DFT results

Task: estimate the r²SCAN+U result for Cr1 F6 Li2 (P2₁/c, #14).
Answer: density 3.25 g/cm³ and energy above competing phases -51 meV/atom

Task: estimate the r2SCAN result for Hf2Si (I4/mcm).
Answer: density 11.51 g/cm³, energy above competing phases -75 meV/atom, cohesive energy 6.59 eV/atom and states at Fermi level 0.38 per eV per atom
Measurements on it find a density of 11.7 g/cm³ (tetragonal, calculated from lattice constants).

Task: estimate the r2SCAN result for Ti₂PbC MAX phase.
Answer: density 8.39 g/cm³, energy above competing phases -33 meV/atom, cohesive energy 5.63 eV/atom and states at Fermi level 0.51 per eV per atom
When it is measured, the density is 8.55 g/cm³ (theoretical density from lattice parameters).

Q: What does r2SCAN give for Al3 Ni2 Tm1 (P6/mmm, #191)?
A: The density is 6.62 g/cm³, the energy above competing phases is -8 meV/atom and the states at Fermi level is 0.35 per eV per atom.

Q: What does r²SCAN+rVV10 give for Ga1 Li2 Pd1 (F4̄3m, #216)?
A: The density is 5.78 g/cm³, the energy above competing phases is -22 meV/atom, the cohesive energy is 3.20 eV/atom and the states at Fermi level is 0.34 per eV per atom.

Task: estimate the r2SCAN result for Nb₂BS MAX phase.
Answer: density 6.68 g/cm³, energy above competing phases -12 meV/atom, cohesive energy 6.52 eV/atom and states at Fermi level 0.32 per eV per atom

Q: What does r²SCAN+U give for betaII-lithium iron orthosilicate?
A: The density is 3.27 g/cm³ and the energy above competing phases is -24 meV/atom.

Q: What does r2SCAN give for SrCoRuO5 (C2/c)?
A: The density is 5.30 g/cm³, the energy above competing phases is 41 meV/atom and the cohesive energy is 5.12 eV/atom.

Task: estimate the r2SCAN result for irarsite (IrAsS) (P213).
Answer: density 10.13 g/cm³, energy above competing phases 6 meV/atom and cohesive energy 5.01 eV/atom
When IrAsS (pyrite-type derivative) is measured, the density is 10.23 g/cm³ (298 K, X-ray density).

Task: estimate the r2SCAN result for Mn2FeCoP2 (Pmc21).
Answer: density 6.79 g/cm³, energy above competing phases 12 meV/atom, cohesive energy 4.35 eV/atom and states at Fermi level 0.44 per eV per atom

Q: What does r2SCAN give for Mn2 Rh1 (I4/mmm, #139)?
A: The density is 8.36 g/cm³, the energy above competing phases is -41 meV/atom, the cohesive energy is 4.37 eV/atom and the states at Fermi level is 0.20 per eV per atom.

Q: What does r²SCAN+rVV10 give for Bi5 K1 Ti3 (P6/mmm, #191)?
A: The density is 7.79 g/cm³, the energy above competing phases is -11 meV/atom, the cohesive energy is 3.50 eV/atom and the states at Fermi level is 0.50 per eV per atom.

Q: What does r2SCAN give for Er1 Si1 Ti1 (P4/nmm, #129)?
A: The density is 6.70 g/cm³, the energy above competing phases is -34 meV/atom and the states at Fermi level is 0.41 per eV per atom.

Task: estimate the r2SCAN result for K1 Se3 V3 (P2₁/m, #11).
Answer: density 4.46 g/cm³, energy above competing phases 21 meV/atom, cohesive energy 4.22 eV/atom and states at Fermi level 0.33 per eV per atom

Task: estimate the r2SCAN result for Co1 Ge1 Hf1 (Pnma, #62).
Answer: density 11.35 g/cm³, energy above competing phases -75 meV/atom, cohesive energy 5.62 eV/atom and states at Fermi level 0.41 per eV per atom

Task: estimate the r2SCAN result for BaRu6Rh6Si6 (R-3m) (no spin).
Answer: density 8.69 g/cm³, cohesive energy 5.85 eV/atom and states at Fermi level 0.689 per eV per atom

Q: What does r²SCAN+U give for Li2 Mn1 O6 Te1 (R3, #146)?
A: The density is 5.17 g/cm³ and the energy above competing phases is 73 meV/atom.

Q: What does r2SCAN give for Be4 Ni1 Zn1 (F4̄3m, #216)?
A: The density is 5.01 g/cm³, the energy above competing phases is -3 meV/atom, the cohesive energy is 3.79 eV/atom and the states at Fermi level is 0.17 per eV per atom.

Q: What does r²SCAN+U give for Cu3 Mn4 O12 Sr1 (Im3̄, #204)?
A: The density is 6.02 g/cm³, the energy above competing phases is 16 meV/atom and the states at Fermi level is 0.02 per eV per atom.

Q: What does r2SCAN give for Ni2 Rh1 Y6 (Immm, #71)?
A: The density is 5.82 g/cm³, the energy above competing phases is 37 meV/atom, the cohesive energy is 4.75 eV/atom and the states at Fermi level is 0.79 per eV per atom.

Q: What does r2SCAN give for Al2 Mg1 N4 Si1 (Pc, #7)?
A: The density is 3.21 g/cm³, the energy above competing phases is 27 meV/atom and the cohesive energy is 5.56 eV/atom.

Task: estimate the r²SCAN+rVV10 result for Au1 Ba1 La1 S3 (Cmcm, #63).
Answer: density 6.14 g/cm³, energy above competing phases 28 meV/atom and cohesive energy 5.12 eV/atom

Q: What does r²SCAN+U give for ferrous niobate (FeNb₂O₆) (Pbcn, #60)?
A: The density is 5.39 g/cm³ and the energy above competing phases is -56 meV/atom.

Task: estimate the r²SCAN+rVV10 result for Ca3 Cs2 I8 (C2/m, #12).
Answer: density 3.64 g/cm³, energy above competing phases 48 meV/atom and cohesive energy 3.32 eV/atom